[HSE06 (relaxed in HSE06) + transition-state theory with r²SCAN prefactors] interstitial H in amorphous In-Zn oxide (In:Zn = 1:2), 156-atom sample no. 6 (remark: a learned potential made the glass; the activation energy is too high, to judge by measurements): defect diffusivity at 100 °C in charge state +1, as log10(D in cm²/s) = -17.5, defect diffusivity at 200 °C in charge state +1, as log10(D in cm²/s) = -13.9, defect diffusivity at 300 °C in charge state +1, as log10(D in cm²/s) = -11.6, defect diffusivity at 400 °C in charge state +1, as log10(D in cm²/s) = -9.9
[r²SCAN + transition-state theory] a-In-Ga-Zn-O (In:Ga:Zn = 5:1:6) containing an H_i defect, averaged across samples (remark: a learned potential made the glass; the activation energy is too high, to judge by measurements): defect diffusivity at 100 °C in charge state +1, as log10(D in cm²/s) = -15.9, defect diffusivity at 200 °C in charge state +1, as log10(D in cm²/s) = -12.8, defect diffusivity at 300 °C in charge state +1, as log10(D in cm²/s) = -10.8, defect diffusivity at 400 °C in charge state +1, as log10(D in cm²/s) = -9.5
[r²SCAN + transition-state theory] interstitial H in amorphous In-Ga oxide (In:Ga = 1:2), mean over samples (remark: a learned potential made the glass; the activation energy is too high, to judge by measurements): log10 of the effective defect diffusivity in cm²/s at 100 °C, Fermi level at the conduction band minimum, including trapping at charge -1 = -19.0, log10 of the effective defect diffusivity in cm²/s at 200 °C, Fermi level at the conduction band minimum, including trapping at charge -1 = -15.3, log10 of the effective defect diffusivity in cm²/s at 300 °C, Fermi level at the conduction band minimum, including trapping at charge -1 = -12.9, log10 of the effective defect diffusivity in cm²/s at 400 °C, Fermi level at the conduction band minimum, including trapping at charge -1 = -11.2
[HSE06 (relaxed in HSE06) + transition-state theory with r²SCAN prefactors] a-In-Ga-Zn-O (In:Ga:Zn = 1:4:1) containing an H_i defect, 174-atom model no. 8 (remark: a learned potential made the glass; the activation energy is too high, to judge by measurements): defect diffusivity at 100 °C in charge state +1, as log10(D in cm²/s) = -20.0, defect diffusivity at 200 °C in charge state +1, as log10(D in cm²/s) = -15.8, defect diffusivity at 300 °C in charge state +1, as log10(D in cm²/s) = -13.1, defect diffusivity at 400 °C in charge state +1, as log10(D in cm²/s) = -11.2
[r²SCAN + transition-state theory] H_i in a-InGaZnO4, 168-atom model no. 3 (remark: a learned potential made the glass; the activation energy is too high, to judge by measurements): defect diffusivity at 100 °C in charge state +1, as log10(D in cm²/s) = -19.5, defect diffusivity at 200 °C in charge state +1, as log10(D in cm²/s) = -15.7, defect diffusivity at 300 °C in charge state +1, as log10(D in cm²/s) = -13.2, defect diffusivity at 400 °C in charge state +1, as log10(D in cm²/s) = -11.5
[HSE06 (relaxed in HSE06) + transition-state theory with r²SCAN prefactors] oxygen vacancy in amorphous In–Ga–Zn–O (In:Ga:Zn = 1:3:2), 168-atom model no. 6 (remark: a learned potential made the glass; not checked against measurements): log10 of the effective defect diffusivity in cm²/s at 100 °C, Fermi level at the conduction band minimum, including trapping at charge 0 = -29.7, log10 of the effective defect diffusivity in cm²/s at 200 °C, Fermi level at the conduction band minimum, including trapping at charge 0 = -23.9, log10 of the effective defect diffusivity in cm²/s at 300 °C, Fermi level at the conduction band minimum, including trapping at charge 0 = -20.1, log10 of the effective defect diffusivity in cm²/s at 400 °C, Fermi level at the conduction band minimum, including trapping at charge 0 = -17.4
[r²SCAN + transition-state theory] missing oxygen atom in amorphous In-Ga oxide with an In-to-Ga atomic ratio of 3:1, 180-atom model no. 3 (remark: a learned potential made the glass; not checked against measurements): log10 of the effective defect diffusivity in cm²/s at 200 °C, Fermi level at the conduction band minimum, including trapping at charge 0 = -14.9, log10 of the effective defect diffusivity in cm²/s at 300 °C, Fermi level at the conduction band minimum, including trapping at charge 0 = -12.5
[HSE06 + transition-state theory with r²SCAN prefactors] interstitial H in amorphous Ga-Zn oxide (Ga:Zn = 1:5), mean over samples (remark: a learned potential made the glass; the activation energy is too high, to judge by measurements): log10 of the effective defect diffusivity in cm²/s at 100 °C, Fermi level at the conduction band minimum, including trapping at charge -1 = -18.0, log10 of the effective defect diffusivity in cm²/s at 200 °C, Fermi level at the conduction band minimum, including trapping at charge -1 = -14.4, log10 of the effective defect diffusivity in cm²/s at 300 °C, Fermi level at the conduction band minimum, including trapping at charge -1 = -12.1, log10 of the effective defect diffusivity in cm²/s at 400 °C, Fermi level at the conduction band minimum, including trapping at charge -1 = -10.5
[DD-PBE0 + transition-state theory with r²SCAN prefactors] oxygen vacancy in amorphous In–Ga–Zn–O (In:Ga:Zn = 4:2:3), 168-atom model no. 2 (remark: a learned potential made the glass; not checked against measurements): log10 of the effective defect diffusivity in cm²/s at 100 °C, Fermi level at the conduction band minimum, including trapping at charge 0 = -23.6, log10 of the effective defect diffusivity in cm²/s at 200 °C, Fermi level at the conduction band minimum, including trapping at charge 0 = -18.8, log10 of the effective defect diffusivity in cm²/s at 300 °C, Fermi level at the conduction band minimum, including trapping at charge 0 = -15.6, log10 of the effective defect diffusivity in cm²/s at 400 °C, Fermi level at the conduction band minimum, including trapping at charge 0 = -13.3
[HSE06 (relaxed in HSE06) + transition-state theory with r²SCAN prefactors] H_i in a-Ga2O3, averaged across samples (remark: a learned potential made the glass; the activation energy is too high, to judge by measurements): log10 of the effective defect diffusivity in cm²/s at 100 °C, Fermi level at the conduction band minimum, including trapping at charge -1 = -21.5, log10 of the effective defect diffusivity in cm²/s at 200 °C, Fermi level at the conduction band minimum, including trapping at charge -1 = -17.2, log10 of the effective defect diffusivity in cm²/s at 300 °C, Fermi level at the conduction band minimum, including trapping at charge -1 = -14.4, log10 of the effective defect diffusivity in cm²/s at 400 °C, Fermi level at the conduction band minimum, including trapping at charge -1 = -12.4
[HSE06 + transition-state theory with r²SCAN prefactors] a-In-Ga-O (In:Ga = 1:5) containing an H_i defect, 180-atom model no. 6 (remark: a learned potential made the glass; the activation energy is too high, to judge by measurements): log10 of the effective defect diffusivity in cm²/s at 100 °C, Fermi level at the conduction band minimum, including trapping at charge -1 = -22.1, log10 of the effective defect diffusivity in cm²/s at 200 °C, Fermi level at the conduction band minimum, including trapping at charge -1 = -17.8, log10 of the effective defect diffusivity in cm²/s at 300 °C, Fermi level at the conduction band minimum, including trapping at charge -1 = -14.9, log10 of the effective defect diffusivity in cm²/s at 400 °C, Fermi level at the conduction band minimum, including trapping at charge -1 = -12.9
[HSE06 + transition-state theory with r²SCAN prefactors] interstitial H in amorphous In-Ga-Zn oxide (In:Ga:Zn = 4:1:1), 174-atom sample no. 3 (remark: a learned potential made the glass; the activation energy is too high, to judge by measurements): defect diffusivity at 100 °C in charge state +1, as log10(D in cm²/s) = -19.3, defect diffusivity at 200 °C in charge state +1, as log10(D in cm²/s) = -15.5, defect diffusivity at 300 °C in charge state +1, as log10(D in cm²/s) = -13.0, defect diffusivity at 400 °C in charge state +1, as log10(D in cm²/s) = -11.2
[HSE06 (relaxed in HSE06) + transition-state theory with r²SCAN prefactors] O-site vacancy in the amorphous phase of In2O3, 180-atom model no. 2 (remark: a learned potential made the glass; not checked against measurements; corrected for the glass's own relaxation): defect diffusivity at 100 °C in charge state +2, as log10(D in cm²/s) = -14.5, defect diffusivity at 200 °C in charge state +2, as log10(D in cm²/s) = -11.8, defect diffusivity at 300 °C in charge state +2, as log10(D in cm²/s) = -10.0, defect diffusivity at 400 °C in charge state +2, as log10(D in cm²/s) = -8.8
[r²SCAN + transition-state theory] oxygen vacancy in amorphous In–Ga–Zn–O (In:Ga:Zn = 1:3:6), 154-atom model no. 8 (remark: a learned potential made the glass; not checked against measurements): log10 of the effective defect diffusivity in cm²/s at 100 °C, Fermi level at the conduction band minimum, including trapping at charge 0 = -16.4, log10 of the effective defect diffusivity in cm²/s at 200 °C, Fermi level at the conduction band minimum, including trapping at charge 0 = -13.4, log10 of the effective defect diffusivity in cm²/s at 300 °C, Fermi level at the conduction band minimum, including trapping at charge 0 = -11.4, log10 of the effective defect diffusivity in cm²/s at 400 °C, Fermi level at the conduction band minimum, including trapping at charge 0 = -9.9
[r²SCAN + transition-state theory] missing oxygen atom in amorphous Ga-Zn oxide with an Ga-to-Zn atomic ratio of 1:2, averaged across samples (remark: a learned potential made the glass; not checked against measurements): defect diffusivity at 100 °C in charge state +2, as log10(D in cm²/s) = -20.5, defect diffusivity at 200 °C in charge state +2, as log10(D in cm²/s) = -16.4, defect diffusivity at 300 °C in charge state +2, as log10(D in cm²/s) = -13.7, defect diffusivity at 400 °C in charge state +2, as log10(D in cm²/s) = -11.8
[r²SCAN + transition-state theory] missing oxygen atom in amorphous In-Zn oxide with an In-to-Zn atomic ratio of 1:5, 150-atom model no. 6 (remark: a learned potential made the glass; not checked against measurements): defect diffusivity at 100 °C in charge state +2, as log10(D in cm²/s) = -15.5, defect diffusivity at 200 °C in charge state +2, as log10(D in cm²/s) = -12.6, defect diffusivity at 300 °C in charge state +2, as log10(D in cm²/s) = -10.8, defect diffusivity at 400 °C in charge state +2, as log10(D in cm²/s) = -9.5
[HSE06 + transition-state theory with r²SCAN prefactors] interstitial H in amorphous In-Ga oxide (In:Ga = 2:1), 180-atom sample no. 3 (remark: a learned potential made the glass; the activation energy is too high, to judge by measurements): defect diffusivity at 100 °C in charge state +1, as log10(D in cm²/s) = -20.6, defect diffusivity at 200 °C in charge state +1, as log10(D in cm²/s) = -16.5, defect diffusivity at 300 °C in charge state +1, as log10(D in cm²/s) = -13.8, defect diffusivity at 400 °C in charge state +1, as log10(D in cm²/s) = -11.8
[HSE06 + transition-state theory with r²SCAN prefactors] a-In-Ga-Zn-O (In:Ga:Zn = 2:1:1) containing an H_i defect, 171-atom model no. 7 (remark: a learned potential made the glass; the activation energy is too high, to judge by measurements): defect diffusivity at 100 °C in charge state +1, as log10(D in cm²/s) = -16.7, defect diffusivity at 200 °C in charge state +1, as log10(D in cm²/s) = -13.3, defect diffusivity at 300 °C in charge state +1, as log10(D in cm²/s) = -11.2, defect diffusivity at 400 °C in charge state +1, as log10(D in cm²/s) = -9.6
[DD-PBE0 + transition-state theory with r²SCAN prefactors] missing oxygen atom in amorphous Ga-Zn oxide with an Ga-to-Zn atomic ratio of 5:1, 174-atom model no. 3 (remark: a learned potential made the glass; not checked against measurements; corrected for the glass's own relaxation): log10 of the effective defect diffusivity in cm²/s at 100 °C, Fermi level at the conduction band minimum, including trapping at charge 0 = -43.3, log10 of the effective defect diffusivity in cm²/s at 200 °C, Fermi level at the conduction band minimum, including trapping at charge 0 = -34.1, log10 of the effective defect diffusivity in cm²/s at 300 °C, Fermi level at the conduction band minimum, including trapping at charge 0 = -28.1, log10 of the effective defect diffusivity in cm²/s at 400 °C, Fermi level at the conduction band minimum, including trapping at charge 0 = -23.8
[r²SCAN + transition-state theory] missing oxygen atom in amorphous In-Zn oxide with an In-to-Zn atomic ratio of 5:1, averaged across samples (remark: a learned potential made the glass; not checked against measurements): defect diffusivity at 100 °C in charge state +2, as log10(D in cm²/s) = -16.9, defect diffusivity at 200 °C in charge state +2, as log10(D in cm²/s) = -13.6, defect diffusivity at 300 °C in charge state +2, as log10(D in cm²/s) = -11.5, defect diffusivity at 400 °C in charge state +2, as log10(D in cm²/s) = -10.0
[DD-PBE0 + transition-state theory with r²SCAN prefactors] interstitial H in amorphous In-Ga-Zn oxide (In:Ga:Zn = 2:3:1), 174-atom sample no. 8 (remark: a learned potential made the glass; the activation energy is too high, to judge by measurements; the highest saddle's energy is only estimated): defect diffusivity at 100 °C in charge state +1, as log10(D in cm²/s) = -19.0, defect diffusivity at 200 °C in charge state +1, as log10(D in cm²/s) = -15.3, defect diffusivity at 300 °C in charge state +1, as log10(D in cm²/s) = -12.8, defect diffusivity at 400 °C in charge state +1, as log10(D in cm²/s) = -11.1
[HSE06 + transition-state theory with r²SCAN prefactors] a-Ga-Zn-O (Ga:Zn = 2:1) containing an H_i defect, 168-atom model no. 8 (remark: a learned potential made the glass; the activation energy is too high, to judge by measurements): defect diffusivity at 100 °C in charge state +1, as log10(D in cm²/s) = -18.0, defect diffusivity at 200 °C in charge state +1, as log10(D in cm²/s) = -14.6, defect diffusivity at 300 °C in charge state +1, as log10(D in cm²/s) = -12.4, defect diffusivity at 400 °C in charge state +1, as log10(D in cm²/s) = -10.8
[HSE06 + transition-state theory with r²SCAN prefactors] a-In-Ga-Zn-O (In:Ga:Zn = 2:1:2) containing an H_i defect, 161-atom model no. 2 (remark: a learned potential made the glass; the activation energy is too high, to judge by measurements): defect diffusivity at 100 °C in charge state +1, as log10(D in cm²/s) = -21.2, defect diffusivity at 200 °C in charge state +1, as log10(D in cm²/s) = -16.9, defect diffusivity at 300 °C in charge state +1, as log10(D in cm²/s) = -14.1, defect diffusivity at 400 °C in charge state +1, as log10(D in cm²/s) = -12.1
[DD-PBE0 + transition-state theory with r²SCAN prefactors] an O vacancy in amorphous In-Zn oxide (In:Zn = 1:1), 162-atom sample no. 1 (remark: a learned potential made the glass; not checked against measurements; corrected for the glass's own relaxation): defect diffusivity at 100 °C in charge state +2, as log10(D in cm²/s) = -16.4, defect diffusivity at 200 °C in charge state +2, as log10(D in cm²/s) = -13.2, defect diffusivity at 300 °C in charge state +2, as log10(D in cm²/s) = -11.2, defect diffusivity at 400 °C in charge state +2, as log10(D in cm²/s) = -9.8